First-principles data

Crystal	Functional	Remark	log10 P_rxn (per collision, T = 100 °C, high-pressure limit)	log10 P_rxn (per collision, T = 200 °C, high-pressure limit)	log10 P_rxn (per collision, T = 300 °C, high-pressure limit)	log10 P_rxn (per collision, T = 400 °C, high-pressure limit)
gas-phase ligand-exchange reaction SiBr₄ + Al(CH₃)₃ → SiBr₃CH₃ + Al(CH₃)₂Br	transition-state theory with Eckart tunneling on ωB97M-V//ωB97X-D3(BJ)	not checked against measurements	-16.9	-14.5	-12.9	-11.7